First-principles data

| crystal | symmetry | case | method | result |
|---|---|---|---|---|
| HfVN2 | #123 | - | r2SCAN | electronic DOS in a window of about ±0.2 eV centered on the Fermi energy 0.345 states/eV per atom; mean magnitude of the group velocity on the Fermi surface 4.627 10⁵ m/s |
| Ta2Mo2S5Se3 | #6 | -1% biaxial strain in the (001) plane | PBE+D3(BJ) | volume 18.7 Å^3/atom |